First-principles data

Formula & Symmetry & Case & Method & Shortest F-Ta interatomic distance [Å] & Shortest F-C interatomic distance [Å] & Offset of the fluorine atom from the closest occupied tantalum site (perfect-crystal position) [Å] & F displacement from the center of the nearest C vacancy [Å] \\
\hline
ditantalum carbide & P-3m1, No. 164 & diffusion of interstitial fluorine, highest saddle point for 3D diffusion, F coordinated by 4 Ta and 1 C, host C displaced from lattice sites & r2SCAN & 1.98 & 2.46 & 1.77 & 2.7 \\